First-principles data

Formula  System  Functional  Remark  Result
stepped Rh(211) with one top-plane Rh atom replaced by Cl  chlorine relaxes away from the ideal site  rev-vdW-DF2  -  Cl height above the topmost atoms of the clean surface 1.22 Å; Cl displacement from the ideal lattice site 2.27 Å; Cl–Rh NN distance 2.36 Å; atoms-in-molecules (AIM) charge of chlorine -0.40 e; largest atomic displacement in the host lattice 0.11 Å
stepped Ir(211) with one Ir atom at a depth of 4.6 Å replaced by Cl  -  rev-vdW-DF2  -  Cl height above the topmost atoms of the clean surface -4.06 Å; Cl displacement from the ideal lattice site 0.54 Å; Cl–Ir NN distance 2.35 Å; atoms-in-molecules (AIM) charge of chlorine -0.26 e; largest atomic displacement in the host lattice 0.09 Å
Cl-doped Ru(10-11) (one substitutional dopant, site 4.4 Å below the surface)  -  rev-vdW-DF2  -  Cl height above the topmost atoms of the clean surface -4.12 Å; Cl displacement from the ideal lattice site 0.53 Å; Cl–Ru NN distance 2.32 Å; atoms-in-molecules (AIM) charge of chlorine -0.42 e; largest atomic displacement in the host lattice 0.12 Å
atomic Cl on the Si-terminated tetragonal MoSi2(112) surface  1.2 Cl atoms/nm², most stable site  rev-vdW-DF2  -  Cl height above the topmost atoms of the clean surface 2.23 Å; Cl–Si NN distance 2.11 Å; atoms-in-molecules (AIM) charge of chlorine -0.72 e
Cl in place of one Al atom in the top plane of the Al-terminated RuAl(100) surface  -  rev-vdW-DF2  metastable, as the impurity lies over 1 eV lower away from the site  Cl height above the topmost atoms of the clean surface 0.13 Å; Cl displacement from the ideal lattice site 0.13 Å; Cl–Ru NN distance 2.40 Å; atoms-in-molecules (AIM) charge of chlorine -0.47 e; largest atomic displacement in the host lattice 0.15 Å
chlorine incorporated at one Si lattice site 1.5 Å beneath the CoSi2(111) surface (Si-terminated)  -  rev-vdW-DF2  metastable, as the impurity lies over 1 eV lower away from the site  Cl height above the topmost atoms of the clean surface -1.38 Å; Cl displacement from the ideal lattice site 0.08 Å; Cl–Co NN distance 2.30 Å; Cl–Si NN distance 2.77 Å; atoms-in-molecules (AIM) charge of chlorine -0.51 e; largest atomic displacement in the host lattice 0.20 Å
Cl substituting for one Si atom at a depth of 3.0 Å in Co/Si-terminated CoSi(100)  -  rev-vdW-DF2  -  Cl height above the topmost atoms of the clean surface -2.68 Å; Cl displacement from the ideal lattice site 0.35 Å; Cl–Co NN distance 2.14 Å; atoms-in-molecules (AIM) charge of chlorine -0.51 e; largest atomic displacement in the host lattice 0.47 Å
Cl in place of one Ti atom 4.5 Å below the Si-terminated C49-TiSi2(021) surface  axes a < c < b, Cl relaxes off the site  rev-vdW-DF2  the real surface would probably be partly covered by its own adatoms; a host atom moved far off its site  Cl height above the topmost atoms of the clean surface -3.33 Å; Cl displacement from the ideal lattice site 1.17 Å; Cl–Si NN distance 2.41 Å; atoms-in-molecules (AIM) charge of chlorine -0.78 e; largest atomic displacement in the host lattice 1.31 Å
Cl-doped Mo(111) (one substitutional dopant, site 0.7 Å below the surface)  chlorine relaxes away from the ideal site  rev-vdW-DF2  -  Cl height above the topmost atoms of the clean surface 1.06 Å; Cl displacement from the ideal lattice site 1.79 Å; Cl–Mo NN distance 2.63 Å; atoms-in-molecules (AIM) charge of chlorine -0.67 e; largest atomic displacement in the host lattice 0.23 Å
single Cl-for-Ti substitution 4.0 Å under the terminating Al plane of Al3Ti(110)  chlorine relaxes away from the ideal site  rev-vdW-DF2  -  Cl height above the topmost atoms of the clean surface -2.37 Å; Cl displacement from the ideal lattice site 1.66 Å; Cl–Al NN distance 2.45 Å; Cl–Ti NN distance 2.83 Å; atoms-in-molecules (AIM) charge of chlorine -1.02 e; largest atomic displacement in the host lattice 1.19 Å